First-principles data

Formula	Method	Remark	Result
28.2Ga₂O₃–24.4In₂O₃–47.3SnO₂ glass (mol%)	r²SCAN+rVV10	a learned potential made the glass	density ρ 6.233 g cm⁻³; Young's modulus of elasticity 116 GPa; mean cationic coordination number ⟨CN⟩ 5.33; average nearest-neighbor bond length 2.043 angstrom; per-atom formation energy -1.85 eV/atom
amorphous Zr39Ti29Si17Y15 oxide	r²SCAN+rVV10	a learned potential made the glass	density ρ 4.422 g cm⁻³; Young's modulus of elasticity 102 GPa; mean cationic coordination number ⟨CN⟩ 5.79; average nearest-neighbor bond length 2.049 angstrom; per-atom formation energy -3.45 eV/atom
Fe₅₇B₂₅Nb₁₈ glass	r²SCAN	a learned potential made the glass	density ρ 7.505 g cm⁻³; average coordination number 12.0; average nearest-neighbor bond length 2.523 angstrom; per-atom formation energy -0.0315 eV/atom
Si₀.₅₉Al₀.₄₁O₀.₅₆₈N₀.₈₁₈ glass	r²SCAN+rVV10	a learned potential made the glass	density ρ 2.999 g cm⁻³; Young's modulus of elasticity 186 GPa; mean cationic coordination number ⟨CN⟩ 4.13; average nearest-neighbor bond length 1.772 angstrom; per-atom formation energy -1.87 eV/atom
Ge₂₉As₂₇Se₄₄ glass	a learned potential	-	density ρ 4.443 g cm⁻³; total atomic number density 35.18 atoms/nm³; average coordination number 2.875
86.9Ta₂O₅–13.1TeO₂ glass (mol%)	r²SCAN+rVV10	a learned potential made the glass	density ρ 7.352 g cm⁻³; Young's modulus of elasticity 83.2 GPa; mean cationic coordination number ⟨CN⟩ 5.50; average nearest-neighbor bond length 1.953 angstrom; per-atom formation energy -2.90 eV/atom
amorphous Hf46La38Ta16 oxide	r²SCAN+rVV10	a learned potential made the glass	density ρ 8.026 g cm⁻³; Young's modulus of elasticity 111 GPa; mean cationic coordination number ⟨CN⟩ 6.64; average nearest-neighbor bond length 2.257 angstrom; per-atom formation energy -3.67 eV/atom
amorphous Si81Ge19 oxide	r²SCAN+rVV10	a learned potential made the glass	density ρ 2.560 g cm⁻³; Young's modulus of elasticity 66.1 GPa; mean cationic coordination number ⟨CN⟩ 4.01; average nearest-neighbor bond length 1.645 angstrom; per-atom formation energy -2.73 eV/atom
amorphous Si95Mg5 oxynitride with 45% N	r²SCAN+rVV10	a learned potential made the glass	density ρ 2.707 g cm⁻³; Young's modulus of elasticity 144 GPa; mean cationic coordination number ⟨CN⟩ 4.01; average nearest-neighbor bond length 1.706 angstrom; per-atom formation energy -2.00 eV/atom
amorphous As34Ga24Se42	r²SCAN+rVV10	a learned potential made the glass	density ρ 4.739 g cm⁻³; Young's modulus of elasticity 32.8 GPa; average coordination number 3.07; average nearest-neighbor bond length 2.454 angstrom; per-atom formation energy -0.302 eV/atom
Hf₀.₅₁La₀.₂₉Sc₀.₂O₁.₂₉₈N₀.₃₀₅ glass	r²SCAN+rVV10	a learned potential made the glass	density ρ 7.613 g cm⁻³; Young's modulus of elasticity 123 GPa; mean cationic coordination number ⟨CN⟩ 6.17; average nearest-neighbor bond length 2.239 angstrom; per-atom formation energy -3.34 eV/atom
amorphous Si52B32P16 oxide	r²SCAN+rVV10	a learned potential made the glass	density ρ 2.164 g cm⁻³; Young's modulus of elasticity 51.0 GPa; mean cationic coordination number ⟨CN⟩ 3.73; average nearest-neighbor bond length 1.539 angstrom; per-atom formation energy -2.72 eV/atom
amorphous Ti49Ge15Te36 oxide	r²SCAN+rVV10	a learned potential made the glass	density ρ 4.559 g cm⁻³; Young's modulus of elasticity 70.5 GPa; mean cationic coordination number ⟨CN⟩ 4.80; average nearest-neighbor bond length 1.908 angstrom; per-atom formation energy -2.26 eV/atom
Fe₆₁P₂₄Ga₁₅ glass	r²SCAN	a learned potential made the glass	density ρ 6.997 g cm⁻³; average coordination number 11.5; average nearest-neighbor bond length 2.575 angstrom; per-atom formation energy -0.123 eV/atom
31.6La₂O₃–46.1HfO₂–22.4TiO₂ glass (mol%)	r²SCAN+rVV10	a learned potential made the glass	density ρ 6.840 g cm⁻³; Young's modulus of elasticity 91.4 GPa; mean cationic coordination number ⟨CN⟩ 6.35; average nearest-neighbor bond length 2.285 angstrom; per-atom formation energy -3.69 eV/atom
80.6ZrO₂–14.7HfO₂–4.7Ta₂O₅ glass (mol%)	r²SCAN+rVV10	a learned potential made the glass	density ρ 6.374 g cm⁻³; Young's modulus of elasticity 142 GPa; mean cationic coordination number ⟨CN⟩ 6.50; average nearest-neighbor bond length 2.120 angstrom; per-atom formation energy -3.61 eV/atom
77HfO₂–13TiO₂–10SiO₂ glass (mol%)	r²SCAN+rVV10	a learned potential made the glass	density ρ 8.030 g cm⁻³; Young's modulus of elasticity 138 GPa; mean cationic coordination number ⟨CN⟩ 6.01; average nearest-neighbor bond length 2.048 angstrom; per-atom formation energy -3.58 eV/atom
amorphous Fe72P23Si5	r²SCAN	a learned potential made the glass	density ρ 6.876 g cm⁻³; average coordination number 11.9; average nearest-neighbor bond length 2.545 angstrom; per-atom formation energy -0.154 eV/atom
amorphous Sn64Zr30Zn6 oxide	r²SCAN+rVV10	a learned potential made the glass	density ρ 6.110 g cm⁻³; Young's modulus of elasticity 126 GPa; mean cationic coordination number ⟨CN⟩ 5.95; average nearest-neighbor bond length 2.088 angstrom; per-atom formation energy -2.30 eV/atom
amorphous Fe63Zr20B17	r²SCAN	a learned potential made the glass	density ρ 7.138 g cm⁻³; average coordination number 11.8; average nearest-neighbor bond length 2.611 angstrom; per-atom formation energy -0.0303 eV/atom
34.4BaO–31.1HfO₂–23.3SiO₂–11.1Nb₂O₅ glass (mol%)	r²SCAN+rVV10	a learned potential made the glass	density ρ 5.626 g cm⁻³; Young's modulus of elasticity 69.7 GPa; mean cationic coordination number ⟨CN⟩ 6.04; average nearest-neighbor bond length 2.292 angstrom; per-atom formation energy -3.30 eV/atom
Co₃₈B₂₅Ga₁₉Ni₁₈ glass	r²SCAN	a learned potential made the glass	density ρ 8.015 g cm⁻³; average coordination number 11.6; average nearest-neighbor bond length 2.402 angstrom; per-atom formation energy -0.0808 eV/atom
30.7In₂O₃–40.5ZnO–20.9SiO₂–7.8SnO₂ glass (mol%)	r²SCAN+rVV10	a learned potential made the glass	density ρ 5.801 g cm⁻³; Young's modulus of elasticity 104 GPa; mean cationic coordination number ⟨CN⟩ 4.98; average nearest-neighbor bond length 2.043 angstrom; per-atom formation energy -1.95 eV/atom
28.8Ta₂O₅–56.1TiO₂–15.1Nb₂O₅ glass (mol%)	r²SCAN+rVV10	a learned potential made the glass	density ρ 5.684 g cm⁻³; Young's modulus of elasticity 90.8 GPa; mean cationic coordination number ⟨CN⟩ 5.55; average nearest-neighbor bond length 1.942 angstrom; per-atom formation energy -3.07 eV/atom